DFT results

Al3SiSr2 (space group R-3m, no. 166)
functional: r2SCAN
3p-projected electron count per Al site in the occupied bands: 2.4
band center ε_3p − E_F of occupied Al states: -2.88 eV
3p-projected electron count per Si site in the occupied bands: 3.3
band center ε_3p − E_F of occupied Si states: -2.50 eV

O8PuRhSc2 (space group Cmmm, no. 65)
functional: r²SCAN+U
5f-projected electron count per Pu site in the occupied bands: 4.7
occupied Pu 5f band center relative to the valence band maximum: -2.57 eV
2p-projected electron count per O site in the occupied bands: 4.7
occupied O 2p band center relative to the valence band maximum: -3.36 eV

Hg5I2 (space group C2/m, no. 12)
functional: r²SCAN+rVV10
5d-projected electron count per Hg site in the occupied bands: 10
occupied Hg 5d band center relative to the valence band maximum: -5.98 eV
5p-projected electron count per I site in the occupied bands: 5.5
occupied I 5p band center relative to the valence band maximum: -2.06 eV

Ag2Mn(BO3)2 (space group R-3)
functional: r²SCAN+U
2p-projected electron count per O site in the occupied bands: 5.0
occupied O 2p band center relative to the valence band maximum: -3.79 eV

AsRuTe (space group P21, no. 4)
functional: r2SCAN
4d-projected electron count per Ru site in the occupied bands: 7.4
occupied Ru 4d band center relative to the valence band maximum: -2.23 eV
4s-projected electron count per As site in the occupied bands: 1.7
occupied As 4s band center relative to the valence band maximum: -10.80 eV
4p-projected electron count per As site in the occupied bands: 3.4
occupied As 4p band center relative to the valence band maximum: -3.15 eV

As2PtS6Tl2 (space group P-3, no. 147)
functional: r²SCAN+rVV10
6s-projected electron count per Tl site in the occupied bands: 1.9
occupied Tl 6s band center relative to the valence band maximum: -4.32 eV
6p-projected electron count per Tl site in the occupied bands: 1.0
5d-projected electron count per Pt site in the occupied bands: 8.3
occupied Pt 5d band center relative to the valence band maximum: -4.28 eV
4s-projected electron count per As site in the occupied bands: 1.7

C14H10N2O5Zn (space group P2/c, no. 13)
functional: r²SCAN+rVV10
2p-projected electron count per C site in the occupied bands: 2.6
occupied C 2p band center relative to the valence band maximum: -5.02 eV
2p-projected electron count per O site in the occupied bands: 4.9
occupied O 2p band center relative to the valence band maximum: -4.20 eV

AgGa2La4 (space group R-3m, no. 166)
functional: r2SCAN
4s-projected electron count per Ga site in the occupied bands: 1.2
band center ε_4s − E_F of occupied Ga states: -5.77 eV
4p-projected electron count per Ga site in the occupied bands: 2.3
band center ε_4p − E_F of occupied Ga states: -1.11 eV

PdRu3Y2 (space group R-3m, no. 166)
functional: r2SCAN
4d-projected electron count per Y site in the occupied bands: 2.0
band center ε_4d − E_F of occupied Y states: -2.48 eV
4d-projected electron count per Ru site in the occupied bands: 7.3
band center ε_4d − E_F of occupied Ru states: -2.56 eV
4d-projected electron count per Pd site in the occupied bands: 9.2
band center ε_4d − E_F of occupied Pd states: -3.73 eV

MgRuY3 (space group Fmmm, no. 69)
functional: r2SCAN
4d-projected electron count per Y site in the occupied bands: 2.1
band center ε_4d − E_F of occupied Y states: -1.53 eV
4d-projected electron count per Ru site in the occupied bands: 7.5
band center ε_4d − E_F of occupied Ru states: -2.00 eV

KCm2F8 (space group C2/m)
functional: r2SCAN
2p-projected electron count per F site in the occupied bands: 5.5
band center ε_2p − E_F of occupied F states: -2.82 eV

β-YF3-type F3Gd
functional: r2SCAN
5d-projected electron count per Gd site in the occupied bands: 0.9
occupied Gd 5d band center relative to the valence band maximum: -2.42 eV
4f-projected electron count per Gd site in the occupied bands: 7.0
occupied Gd 4f band center relative to the valence band maximum: -0.73 eV
2p-projected electron count per F site in the occupied bands: 5.5
occupied F 2p band center relative to the valence band maximum: -1.55 eV

B2CoCr2 (space group P4/mbm, no. 127)
functional: r2SCAN
3d-projected electron count per Cr site in the occupied bands: 5.1
band center ε_3d − E_F of occupied Cr states: -2.79 eV
3d-projected electron count per Co site in the occupied bands: 7.7
band center ε_3d − E_F of occupied Co states: -3.04 eV
2p-projected electron count per B site in the occupied bands: 2.6
band center ε_2p − E_F of occupied B states: -4.79 eV

Cs3PdH7 (space group P4/mbm)
functional: r2SCAN
5p-projected electron count per Cs site in the occupied bands: 6.0
occupied Cs 5p band center relative to the valence band maximum: -8.54 eV
4d-projected electron count per Pd site in the occupied bands: 9.0
occupied Pd 4d band center relative to the valence band maximum: -3.66 eV
1s-projected electron count per H site in the occupied bands: 1.3
occupied H 1s band center relative to the valence band maximum: -2.53 eV

AuPdPuRh (space group Pmmm, no. 47)
functional: r2SCAN
4d-projected electron count per Pd site in the occupied bands: 9.3
band center ε_4d − E_F of occupied Pd states: -2.91 eV
5d-projected electron count per Au site in the occupied bands: 9.5
band center ε_5d − E_F of occupied Au states: -4.74 eV

BaCuPd4Sb2 (space group R-3m, no. 166)
functional: r2SCAN
5s-projected electron count per Sb site in the occupied bands: 1.6
band center ε_5s − E_F of occupied Sb states: -9.96 eV
5p-projected electron count per Sb site in the occupied bands: 3.6
band center ε_5p − E_F of occupied Sb states: -3.60 eV